{"formula": "interstitial H near the interfaces of HfO₂ over SiO₂ on Si(001)", "case": "0.2 Å into the Si from interface 1, the upper (001) face of Si against SiO2, bonded to 2 Si at charge +1, bonded to 1 Si at charge -1", "xc": "HSE", "remark": "one site in one model; this method missed its lab check", "isotropic Si-29 hyperfine coupling constant of the atom with the largest spin density, charge state 0 [MHz]": -233.0}